DFT results

| Formula | Symmetry | Case | Method | Remark | Work function [eV] | experiment |
|---|---|---|---|---|---|---|
| Mo2ReSSe5 | Cm | sheet, 1 layer | HSE06+D3(BJ) | doubtful | 4.2 | - |
| Sc2Ag2Al | Cmmm | (110) surface, 4.2 Å film | r2SCAN | - | 3.5 | - |
| Mn3Si (110) surface | Fm-3m, No. 225 | film thickness 7.9 Å | PBEsol | - | 4.9 | - |
| Cu4As (100) surface | I4/m, No. 87 | film thickness 8.7 Å | BEEF-vdW | - | 4.6 | - |
| SnLaMg (100) surface | P4/nmm, No. 129 | film thickness 18.4 Å | HISS | - | 3.5 | - |
| InGaPSb | Pmm2 | (100) surface, 6.3 Å film | rev-vdW-DF2 | doubtful | 4.6 | - |
| SnInCu2 (100) surface | Pmmn, No. 59 | film thickness 8.2 Å | LDA | - | 4.5 | - |
| Bi2MnTi4 (101) surface | I4/mcm, No. 140 | film thickness 8.9 Å | PBEsol | - | 4.0 | - |
| Mo2RhNi | Pmmm | (110) surface, 4.4 Å film | r²SCAN+rVV10 | - | 4.9 | - |
| Si2Se | - | Bi_Se center in a sheet, site fraction 1/16 | PBEsol | doubtful | 4.6 | - |
| Zr4Sb2AsP (11-20) surface | P-3m1, No. 164 | film thickness 7.7 Å | r2SCAN | - | 4.0 | - |
| La4RhIn | C2/c | (001) surface, 5.6 Å film | HSE06 | - | 2.6 | - |
| Au6Pd3Mn2 (100) surface | C2/m, No. 12 | film thickness 8.6 Å | optPBE-vdW | - | 5.0 | - |
| Ag3Au (010) surface | C2/m, No. 12 | film thickness 7.2 Å | r2SCAN | - | 4.4 | - |
| BaMgAu2 | R-3m | (10-10) surface, 8.1 Å film | HSE06 | - | 3.1 | - |
| Mo4BSi (101) surface | P4/mcc, No. 124 | film thickness 9.2 Å | mTASK | - | 3.5 | - |
| hcp Al | P63/mmc | (10-11) surface, 6.5 Å film | rev-vdW-DF2 | - | 4.3 | Al (Fm-3m): work function 4.08 eV (approximate, electrode metal) |
| AuAg2Sn4 | C2/m | (001) surface, 5.5 Å film | PBEsol | - | 4.2 | - |
| MoN2 (11-20) surface | P-6m2, No. 187 | film thickness 14.4 Å | r²SCAN+SOC | - | 3.2 | - |
| CuAg (11-20) surface | R-3m, No. 166 | film thickness 8.3 Å | r2SCAN | - | 4.2 | - |
| Fe5PtPd4 | P4/mmm | (101) surface, 10.6 Å film | HSE06 | doubtful: the k-mesh, or the interpolation on it, may be too coarse | 4.3 | - |
| Bi2Sn3PdSr3 (10-10) surface | P-62m, No. 189 | film thickness 7.1 Å | HSE06 | doubtful | 2.8 | - |
| NbCeO4 (001) surface | I41/a, No. 88 | film thickness 5.6 Å | PBEsol+SOC | - | 3.5 | - |
| ThP2S6 (100) surface | P42/m, No. 84 | film thickness 13.9 Å | HSE06 | - | 5.7 | - |